Computed values

A surface Hf atom (bonded to 6 O, and to C of the adsorbate; 1.1 Å below the adsorbate-free surface's top heavy atom) beside reacted AlMe2(OiPr) (split into C4H10AlO (on Hf and O) and CH3 (on Hf)) on clean m-HfO2(001) (at a coverage of 0.95/nm²) was studied in r2SCAN ΔSCF on r2SCAN+rVV10 geometries (remark: its lab check passed, but had no case like this; the surface is metastable, as it has a lower form; its calibration, in a metal, may not carry over; other products may be lower; less sure for a transition metal in a compound), where its binding energy Eb of the hafnium 4f7/2 level with respect to the vacuum level of the surface without adsorbates (calibrated to one measured line) equals 22.00 eV.